According to r2SCAN, lanthanum aluminate (space group P63/mmc, hexagonal) (remark: without LO-TO splitting) has a highest optical phonon frequency at Γ of 917 1/cm.
According to PBEsol, In2Al4N3Sb3 (space group P3m1) (remark: without LO-TO splitting) has a highest optical phonon frequency at Γ of 681 1/cm.
According to SevenNet-0 (machine-learned potential), AlCa2F8 (space group C2/m, monoclinic) (remark: without LO-TO splitting) has a highest optical phonon frequency at Γ of 543 1/cm.
At the PBEsol level, In3P2 (space group R-3m, rhombohedral) (remark: without LO-TO splitting) shows a highest optical phonon frequency at Γ of 230 1/cm.
At the r2SCAN level, ordered Ga0.2Al0.8N (space group Immm, orthorhombic) (remark: without LO-TO splitting) shows a highest optical phonon frequency at Γ of 803 1/cm.
At the PBEsol level, AgLaOSe (space group P4/nmm, tetragonal) (-2% uniaxial strain along [001]) (remark: without LO-TO splitting) shows a highest optical phonon frequency at Γ of 423 1/cm.
At the LDA level, ordered BiSbSe0.5S0.5Te2 (space group P2/m, monoclinic) (remark: without LO-TO splitting) shows a highest optical phonon frequency at Γ of 183 1/cm.
According to PET-OMAD-S+D3(BJ) (machine-learned potential), Cl3Cs2Tl (space group Immm, orthorhombic) (remark: without LO-TO splitting) has a highest optical phonon frequency at Γ of 137 1/cm.
According to HSE06, TaIr5 (space group Cmmm) (+1.5% biaxial strain in the (001) plane, other dimensions held) (remark: without LO-TO splitting) has a highest optical phonon frequency at Γ of 205 1/cm.
According to PBEsol, VNi2Si2 (space group I4/mmm) (remark: without LO-TO splitting) has a highest optical phonon frequency at Γ of 589 1/cm.
At the optB86b-vdW level, NaCl-type scandium monosulfide (-2.25% uniaxial strain along [001], other dimensions held) (remark: without LO-TO splitting) shows a highest optical phonon frequency at Γ of 368 1/cm.
At the MACE-MPA-0 (machine-learned potential) level, NiSi3Ta8 (space group P422, tetragonal) (remark: without LO-TO splitting) shows a highest optical phonon frequency at Γ of 383 1/cm.
According to PBEsol, AgAlCd2Te4 (space group I-42m, tetragonal) (at 1.5 GPa) (remark: without LO-TO splitting) has a highest optical phonon frequency at Γ of 312 1/cm.
At the PET-MAD-S 1.6+D3(BJ) (machine-learned potential) level, Ga5N2P3 (space group R3m) (remark: without LO-TO splitting) shows a highest optical phonon frequency at Γ of 651 1/cm.
At the r2SCAN level, copper zinc silicon sulfide (space group Pmn21, orthorhombic) (remark: without LO-TO splitting) shows a highest optical phonon frequency at Γ of 516 1/cm.
At the LDA level, fluorite-type platinum dialuminide (remark: without LO-TO splitting) shows a highest optical phonon frequency at Γ of 302 1/cm.